DFT results

Formula	System	Method	Remark	Result
Si$_3$N$_4$(0001) (β phase, NH$_2$: 6.0 nm⁻², NH: 6.0 nm⁻²)	surface N atom (bonded to 2 Si, and to Hf of the adsorbate; 1.4 Å below the adsorbate-free surface's top heavy atom) beside the adsorbed product of the step N-HfCl(NH2)2* + NH3 → N-Hf(NH2)3* + HCl (earlier: HfCl4 binds at N-H and loses Cl as HCl, then NH3 replaces the grafted group's Cl with NH2, releasing HCl (twice)), at a coverage of 0.67/nm²	HSE06 ΔSCF on r2SCAN+rVV10 geometries	its lab check passed, but had no case like this; the product may have lower forms	BE(N 1s) relative to E$_{vac}$ of the surface prior to adsorption (single-line experimental calibration) 399.77 eV; N 1s binding energy shift relative to the substrate peak -0.67 eV
SiO$_2$(101) (α-cristobalite, single SiOH: 4.9 nm⁻²)	N atom (in Cl2H2MoNO; bonded to 2 H and Mo; donating an H bond to O) of the adsorbed product of the step O-MoOCl3* + NH3 → O-MoOCl2(NH2)* + HCl (earlier: MoOCl4 binds at O-H and loses Cl as HCl), at a coverage of 0.61/nm²	HSE06 ΔSCF on r2SCAN+rVV10 geometries	its lab check passed, but had no case like this; the product may have lower forms; less sure, as electrons probably drifted into a level that the hole pulls down	BE(N 1s) relative to E$_{vac}$ of the surface prior to adsorption (single-line experimental calibration) 404.45 eV